With transition-state theory on rev-vdW-DF2//r2SCAN+rVV10, we obtain for methoxo(methyl)bis(methylcyclopentadienyl)hafnium adsorbed on a full inhibitor layer of ethanol (bound by EtOH + OH* → C2H5O* + H2O; 5.9 per nm²), less one molecule per cell, on a-HfO2 slab with 6.7 surface OH per nm² (simulation cell cross-section 1.19 nm²) (remark: not checked against measurements; one patch of a glass that a learned potential made; with estimated vibrations) an activation energy for molecular desorption from the Arrhenius equation at 250 °C of 0.70 eV, a decadic logarithm of the molecular desorption rate constant in s⁻¹ at 150 °C of 10.4, a decadic logarithm of the molecular desorption rate constant in s⁻¹ at 250 °C of 12.0 and a decadic logarithm of the molecular desorption rate constant in s⁻¹ at 350 °C of 13.1.
Calculations on tetrakis(dimethylamido)hafnium adsorbed on a full inhibitor layer of (dimethylamino)dimethyl(octyl)silane (bound by SiMe2(nOct)(NMe2) → SiC11H26N* + CH3*; 1.3 per nm²), less one molecule per cell, on pristine W(110) (simulation cell cross-section 1.48 nm²) with transition-state theory on rev-vdW-DF2//r2SCAN+rVV10 (remark: not checked against measurements; with estimated vibrations) yield an activation energy for molecular desorption from the Arrhenius equation at 250 °C of 0.89 eV, a decadic logarithm of the molecular desorption rate constant in s⁻¹ at 150 °C of 8.5, a decadic logarithm of the molecular desorption rate constant in s⁻¹ at 250 °C of 10.5 and a decadic logarithm of the molecular desorption rate constant in s⁻¹ at 350 °C of 11.9.
With transition-state theory on r2SCAN+rVV10, we obtain for Mo(CO)6 adsorbed on a full inhibitor layer of HCOOH (bound by HCOOH → CHO2* + ½ H2; 5.6 per nm²), less one molecule per cell, on clean TiN(100) surface (simulation cell cross-section 1.78 nm²) (remark: not checked against measurements; its electronic state is in doubt; with estimated vibrations) an activation energy for molecular desorption from the Arrhenius equation at 250 °C of 0.94 eV, a log10(ν_des / s⁻¹) for desorption of the intact molecule at 250 °C of 18.9, a decadic logarithm of the molecular desorption rate constant in s⁻¹ at 150 °C of 7.7, a decadic logarithm of the molecular desorption rate constant in s⁻¹ at 250 °C of 9.8 and a decadic logarithm of the molecular desorption rate constant in s⁻¹ at 350 °C of 11.3.
Calculations on (cyclopentadienyl)tris(dimethylamido)hafnium adsorbed on a full inhibitor layer of (dimethylamino)dimethyl(octyl)silane (bound by SiMe2(nOct)(NMe2) + H* → SiC10H23* + C2H7N; 2.8 per nm²) on a-SiO2 slab with 4.1 surface OH per nm² (simulation cell cross-section 1.45 nm²) with transition-state theory on HSE06-D3(BJ)//r2SCAN+rVV10 (remark: not checked against measurements; one patch of a glass that a learned potential made; the slab has a lower form; with estimated vibrations) yield an activation energy for molecular desorption from the Arrhenius equation at 250 °C of 0.97 eV, a decadic logarithm of the molecular desorption rate constant in s⁻¹ at 150 °C of 7.6, a decadic logarithm of the molecular desorption rate constant in s⁻¹ at 250 °C of 9.8 and a decadic logarithm of the molecular desorption rate constant in s⁻¹ at 350 °C of 11.3.